Calculated properties

With r2SCAN, we obtain for WNiSr2O6 (P2_1/c) a formation energy from the elements of -2.6 eV per atom. Calculations on GaZn3AgS5 (C222_1) with r²SCAN+rVV10 yield a shear modulus of 29 GPa and a modulus of elasticity in tension of 77 GPa. With PBEsol, we obtain for SnPtSi (R-3m) a shear modulus of 24 GPa and a modulus of elasticity in tension of 67 GPa. Calculations on DyP (Fm-3m) with r²SCAN, at 300 K with vibrations yield a mean atomic volume at room temperature (r²SCAN, lattice vibrations included) of 22.93 Å³/atom. With r2SCAN, we obtain for AlSrSiN3 (P2_1) a shear modulus of 102 GPa and a modulus of elasticity in tension of 255 GPa. Calculations on GaFe4Mn (P3m1) with r2SCAN yield a shear modulus of 68 GPa and a modulus of elasticity in tension of 176 GPa. With r²SCAN+U+rVV10, we obtain for V4Sr4O11 (Pm) a K_0 of 148 GPa. Calculations on NiMn3Zr2 (P6_3/mmc) with r2SCAN yield a formation energy from the elements of -0.2 eV per atom. With derived from the RPA on the spins' coupling (on r²SCAN+U's orbitals), we obtain for NiAsO3 (P-31m) an absolute RPA energy difference between the ferromagnetic state and the lowest-energy competing magnetic order of 8 meV per magnetic atom. Calculations on Fe2BaO4 (Cmc2_1) with r²SCAN+U yield a formation energy from the elements of -2.2 eV per atom. Calculations on MoV3O6 (R3) with r2SCAN yield a calculated density of 5.57 g cm⁻³, a ΔE vs. competing phases of 35 meV per atom and an E_coh per atom of 6.10 eV per atom. Calculations on Fe4ZnMgO8 (F-43m) with r²SCAN+U yield a volume per atom of 11 Å³/atom. Calculations on a (110)-oriented surface of L12 CuNi3 with r2SCAN yield a vacuum work function of 4.5 eV. Calculations on BiZr8 (I4/mmm) with r2SCAN (remark: the crystal is unstable) yield an energy liberated on incorporation of H2 of 2.10 eV per molecule. With r2SCAN, we obtain for GaInCu2Te4 (I-4) a K_0 of 52 GPa. Calculations on NbInO3 (R-3) with r2SCAN yield a calculated density of 4.81 g cm⁻³, a ΔE vs. competing phases of 60 meV per atom and an E_coh per atom of 5.75 eV per atom. With rev-vdW-DF2, we obtain for ThTe5 (Cmcm) a magnetic moment of 0.0 μB/atom. Calculations on a (10-12)-oriented surface of Sc2YS3 (P-3m1) with r2SCAN yield a vacuum work function of 2.6 eV. Calculations on Rb3CO3F (R-3c) with r²SCAN+rVV10 yield a K_0 of 33 GPa. With r2SCAN, we obtain for HfK2O3 (P6_3/mcm) a formation energy from the elements of -2.7 eV per atom. With r2SCAN, we obtain for double perovskite TaHoEu2O6 (remark: 4f moments left out) a magnetic moment of 0.0 μB/atom. Calculations on InMgCl3 (P6_3/mmc) with r²SCAN+rVV10 yield a volume per atom of 25 Å³/atom. With PBEsol, we obtain for CrVGeC (P-3m1) a formation energy from the elements of -0.4 eV per atom. Calculations on CrBF5 (C2/c) with G0W0@HSE06 yield a minimum spin-conserving direct band gap (HSE06+G0W0) of 7.48 eV, a spin splitting of the conduction band edge (HSE06+G0W0) of 0.53 eV, a bandgap from single-shot GW on top of HSE06 of 7.48 eV and a VBM spin splitting (G0W0, HSE06 starting point) of 5.13 eV.